First-principles data

α-cristobalite SiO2(101) with 4.9 single silanols per nm², reaction O-Sn(NMe2)3* → O-SnH(NMe2)2* + MeN=CH2 (β-hydride elimination; following O-H* + Sn(NMe2)4 → O-Sn(NMe2)3* + HNMe2; the grafted Sn is bonded to one O of the surface), 1.63 nm² cell by r²SCAN+rVV10 (remark: not checked against measurements) => activation energy barrier (E$_a$) 2.17 eV
aqueous species Cu(P$_2$O$_7$)(H$_2$O)$_4$²⁻, octahedral, doublet, ligand bound by 2 phosphoryl O; ligand, in any protonation state: pyrophosphate by B3LYP-D4/C-PCM with no outer waters => length of the O–H bond to the most positive H atom 0.972 angstrom, zero-point vibrational energy (ZPVE) 336.7 kJ mol⁻¹, coordination number of copper 6
gas-phase dissociative electron attachment e⁻ + AlCl(OMe) → AlCl⁻ + OCH3 by r²SCAN-D4//ωB97X-D3(BJ) (remark: not checked against measurements) => thermochemical onset at 0 K 2.60 eV
the gas-phase reaction Bi(NMe2) → Bi + NMe2 by PBE0-D3(BJ) (remark: a ground state's spin is unsure) => interatomic distance from bismuth to the nitrogen atom of the leaving ligand in the reactant 2.121 angstrom, total bond order to the leaving ligand (Wiberg-Mayer analysis) 1.02, reciprocal of the compliance constant of the bond that breaks 234 N/m, q$_{Bader}$(leaving ligand) in the reactant -0.44 e, vertical bond dissociation energy, electronic energy only 157 kJ mol⁻¹
an adlayer of CH on Al-terminated Al3Ti(110), 1.4 nm² cell by rev-vdW-DF2 => surface work function at 0.7 adsorbates/nm² 4.23 eV, adsorbate Bader charge, averaged over the adlayer, at 0.7 adsorbates/nm² -1.83 e, surface work function at 2.1 adsorbates/nm² 4.17 eV, adsorbate Bader charge, averaged over the adlayer, at 2.1 adsorbates/nm² -1.84 e, surface work function at 4.3 adsorbates/nm² 4.03 eV, surface work function at 6.4 adsorbates/nm² 3.95 eV
gaseous WI6, name: tungsten hexaiodide by binary-encounter-Bethe (BEB) theory on Hartree-Fock orbitals with an ωB97M-V threshold (remark: not checked against measurements; Hartree-Fock's electronic state may differ from DFT's) => total electron-impact ionization cross section at the peak 35.9 Å², electron energy at the peak of the ionisation cross section 54 eV
gas-phase dissociation YH(OMe)2 → YH(OMe) + OCH3 by PBE0-D3(BJ)//ωB97X-D3(BJ) (remark: not checked against measurements) => 0 K bond dissociation energy 4.69 eV
a-InGaZnO (In:Ga:Zn = 4:1:1), hydroxyl's H at interstitial H (charge +1) by LAK on r²SCAN geometries (remark: such values missed their lab check, which had only other elements; a learned potential made the glass; some sites aren't minima in HSE06; some sites include a lasting rearrangement of the glass) => average absolute value of C_Q(²H) across 16 sites 0.220 MHz, minimum magnitude of the ²H quadrupolar coupling constant C_Q over 16 sites 0.133 MHz, largest ²H NMR quadrupolar coupling magnitude C_Q in a set of 16 sites 0.283 MHz, 1σ dispersion in the magnitude of C_Q (e²qQ/h) for ²H over 16 sites 0.045 MHz, size of the quadrupole coupling C_Q of ²H (mean over the 3 sites where its O is bonded to 2 In) 0.216 MHz, mean abs(C_Q) for ²H over the 5 sites whose O is coordinated to 2 In + 1 Zn 0.211 MHz
the aqueous cleavage of the Si-N bond of Si(NH2)(OH)2-N(SiH3)2 (a cluster model of silicon nitride) by HF, 3 further explicit waters, etchant at 1 mol/L, associative path by LC-ωPBE-D3(BJ)/SMD//B3LYP-D4 (remark: this method missed its lab check; probably overstates the barrier, as another protonated group would leave first; a lower path may exist; ωB97M-V's Si-N barriers are far below those from measured etch rates) => activation free energy at 25 °C (largest rise from the reactants or any earlier minimum) 73.7 kJ mol⁻¹, base-10 logarithm of the per-bond Eyring rate in s⁻¹ at 25 °C and an etchant concentration of 1 mol L⁻¹ -0.1
o-hafnium oxide [Pca2$_1$, no. 29], Al$_\text{Hf}$ defect, charge 0, spin 1/2, about C1 symmetry, nucleus: O with 1 Al at 1.97 Å and 2 Hf at 2.36 to 2.44 Å, with the most spin by PBEsol on HSE06 geometries (remark: a lower, rearranged state exists; the electron may be partly the host's own) => ¹⁷O isotropic hyperfine coupling constant -27.2 MHz, A$_{dip}$(¹⁷O) (A∥ = A$_{iso}$ + 2A_dip) -91.4 MHz, electric quadrupole interaction constant eQV_zz/h of O-17 -8.86 MHz, Voronoi spin population of the atom 0.612 electrons
SrF$_2$ (111) surface, reaction SrH* + F* → Sr vacancy + SrHF(g) at a top Sr atom (originally bonded to 7 F), lateral cell area of 1.29 nm² by ωB97M-V//r²SCAN+rVV10 (remark: not checked against measurements) => ΔE$_{des}$ of the etch product 6.61 eV
the aqueous equilibrium [HfF4(OH)2]²⁻ + HF ⇌ [HfF5(OH)]²⁻ + H2O by PBE0-D3(BJ)/SMD//B3LYP-D4 with no outer waters (remark: not checked against measurements, and ωB97M-V/SMD's mean absolute error on binding constants is 8.1 log units) => common logarithm of the reaction equilibrium constant at 25 °C 11.6
polar Pca2₁ phase of Hf$_{0.5}$Zr$_{0.5}$O$_2$ with 12.5 cat.% Lu and compensating vacancies on 3.12% of O sites, no applied stress, one quasirandom Hf$_{14}$Zr$_{14}$Lu$_4$O$_{62}$ supercell, single-domain homogeneous reversal by way of the T phase (P4_2/nmc) by PBEsol (remark: the same calculation in r2SCAN+rVV10 missed its lab check; real films switch at far lower fields) => theoretical intrinsic coercivity from the steepest slope of the polarization-reversal path, forward 6.1 MV/cm, backward intrinsic coercive field (maximum-slope estimate from the switching path) 4.6 MV/cm
polar orthorhombic Hf$_{0.5}$Zr$_{0.5}$O$_2$ with Ge substituting for 6.25% of the cations, (001) film, -1% biaxial strain, Hf$_{15}$Zr$_{15}$Ge$_2$O$_{64}$ SQS cell, homogeneous polarization switching via the tetragonal phase by LDA (remark: not checked against measurements) => ferroelectric switching barrier 36.8 meV per formula unit, ΔE between final and initial polarization states, E$_{final}$ − E$_{initial}$, with dopants kept on their original sites 9.5 meV per formula unit, P$_s$ along c (ΔP/2) 52.4 μC/cm²
neutral H atom interacting with a neutral Cs atom in vacuum, most stable electronic state found within the spin-unrestricted approach by scalar-relativistic CCSD(T) (remark: unlike r2SCAN's) => twice the total spin projection (2S_z) at 0.2 Å 0.00
the reaction AlH3(N(CH3)3)(g) + RuO4(g) → RuAl(s) + 1/6 N(CH3)3(g) + 5/6 CH3NCH2(g) + 5/6 CO(g) + 19/6 H2O(g) by rev-vdW-DF2 (remark: this method missed its lab check, putting depositions too far uphill) => reaction energy (electronic) -4.95 eV, thermodynamic driving force as ΔG of reaction at 200 °C, each gas at 1 bar -7.07 eV, thermodynamic driving force as ΔG of reaction at 300 °C, each gas at 1 bar -7.53 eV, thermodynamic driving force as ΔG of reaction at 400 °C, each gas at 1 bar -7.99 eV
a-InGaZnO$_4$ (low density, 5.24 g/cc), O atom (neighbours Zn at 2.01 Å (which has 4 O), Zn at 2.01 Å (4 O), In at 2.15 Å (6 O), In at 2.24 Å (6 O); 2.38 Å from the defect) at an O vacancy (charge +2; the missing O was bonded to 2 In and 1 Zn; nearest metals In at 2.0 Å, In at 2.1 Å, Zn at 2.3 Å, Ga at 3.1 Å and Zn at 3.2 Å) by LAK with a full core hole on r²SCAN geometries (remark: such values missed their lab check; a learned potential made the glass; includes a lasting rearrangement of the glass) => change in oxygen K-edge X-ray absorption onset energy from that of the same atom without the defect -0.09 eV, O K-edge NEXAFS centroid shift referenced to the same atom without the defect -0.25 eV
monoclinic ZrO$_2$ (space group P21/c) with germanium at a cation fraction of 12.5% filling one adjacent cation plane after another, the planes being normal to the polar phase's a axis, Zr$_{28}$Ge$_4$O$_{64}$ cell at its equilibrium lattice parameters by HSE06 on r²SCAN+rVV10 geometries (remark: not checked against measurements) => HOMO offset relative to the polar orthorhombic Pca2_1 phase, with levels aligned at the anions 0.07 eV, CBM position referenced to the CBM of the polar Pca21 phase, using anion alignment -0.31 eV
reaction MoH2Cp2* → MoH2(cyclo[CCHCHCHCH])(Cp)* + H* on Mo(321) by rev-vdW-DF2 (remark: this method missed its lab check; it probably has a faster way to split) => intrinsic activation energy of the surface step, from the adsorbed reactant 0.39 eV, transition-state energy relative to the gas-phase reactant -4.17 eV
gas-phase reaction GaH2(NiPr2) → GaH + HNiPr2 by CCSD(T)//PBE0-D3(BJ) (remark: not checked against measurements) => ΔH^‡(298 K), single step 232.7 kJ mol⁻¹
gaseous SeI⁺, triplet, cation of: selenium monoiodide by ωB97X-D3(BJ) => Se–I interatomic distance 2.329 angstrom
CH$_3$I adsorbed on IrAl(110) exposing both Al and Ir atoms by detailed balance with unit sticking on optB88-vdW//rev-vdW-DF2 (remark: the same calculation in rev-vdW-DF2 missed its lab check on binding energies) => log10(k$_{des}$/s⁻¹) at 200 °C 6.4, log10(k$_{des}$/s⁻¹) at 300 °C 7.9, log10(k$_{des}$/s⁻¹) at 400 °C 8.9
interstitial Al in a-SiN:H with 20 at.% H, q = +2, ensemble mean over amorphous models, lowest-energy site in each by r2SCAN (remark: this method missed its lab check; the glass is a bond-switching model; charge or spin leaves the guest in some cells; the guest binds to a flaw of the glass in some cells) => nearest-neighbor distance of Al 1.80 angstrom
cubic silicon [Fd$\bar{3}$m, no. 227], (311) face, 18.0 Å thick slab, relaxed (1×1) surface, cleaved between atomic layers 0.41 Å apart, Si atom 2.49 Å below the topmost atom by r2SCAN => vertical shift from the bulk lattice site (positive towards the vacuum) 0.01 angstrom, in-plane displacement from the bulk position 0.00 angstrom, Bader charge -0.01 e, closest Si–Si separation 2.366 angstrom